r²SCAN predicts that Y3MnGaS7 (space group P63) has a Bader volume averaged over Y sites of 14.6 Å3, a Bader volume averaged over Mn sites of 10.7 Å3, a Bader volume averaged over Ga sites of 11.5 Å3 and a Bader volume averaged over S sites of 26.3 Å3.

r²SCAN predicts that PbPdSiP4O14 (space group P2_1/m) has an effective mass m_n* for electrons 4° away from the a axis of 5.9 m_e and an electron effective mass along [010] of 29 m_e.

r²SCAN gives the 193Ir Mössbauer spectrum of AuIrNi2 (space group P4/mmm) an Ir IS vs. Ir metal of 0.52 mm/s.

r²SCAN gives Rh2TbGe2 (space group I4/mmm) a Tb 5d orbital occupancy per atom of 2.1, a band center ε_5d − E_F of occupied Tb states of -2.90 eV, a Rh 4d orbital occupancy per atom of 8.3, a band center ε_4d − E_F of occupied Rh states of -3.16 eV, a Ge 4s orbital occupancy per atom of 1.3 and a band center ε_4s − E_F of occupied Ge states of -9.73 eV.

r2SCAN+U predicts that Al4Ni13Sb2Si2O28 (space group C2/m) has a Ni 3d orbital occupancy per atom of 8.2, an occupied Ni 3d band centre relative to the VBM of -2.91 eV, an Al 3p orbital occupancy per atom of 0.7, an occupied Al 3p band centre relative to the VBM of -4.69 eV, a Sb 5s orbital occupancy per atom of 0.7 and an occupied Sb 5s band centre relative to the VBM of -8.52 eV.

r2SCAN+rVV10 shifted to the HSE06 gap gives LaSbO3 (space group P2_1/m) a calculated blueshift of the absorption onset from the bandgap of 0.05 eV, a direct optical absorption onset E_onset at 10 μm⁻¹ of 3.55 eV, an optical absorption coefficient for vertical transitions at a wavelength of 589 nm of 0.00 per μm and a theoretical maximum power conversion efficiency of a 0.5 μm thick solar cell from direct absorption of 14.7 %.

r²SCAN predicts that InCuRhCa2 (space group Imm2) has a second-order elastic constant C44 of 20.7 GPa, a second-order elastic constant C55 of 34.5 GPa and a second-order elastic constant C66 of 26.6 GPa.

r2SCAN+U+rVV10 shifted to the HSE06 gap gives Mn2RbCl5 (space group Cmcm) a refractive index along the a axis at 589 nm of 1.80, a refractive index n_b at 589 nm of 1.79 and a refractive index n_c at 589 nm of 1.81.